DFT-r2SCAN gives an O atom (bonded to 2 In, 1 Ga and 1 Zn at 1.88 to 2.17 Å) in amorphous-phase InGaZnO4 (defect-free, quenched sample 1) (remark: such values missed their lab check; a learned potential made the glass; the sign means little, as η is near 1) a ¹⁷O QCC (C_Q) of -1.84 MHz and an electric-field-gradient (EFG) asymmetry η of 0.98.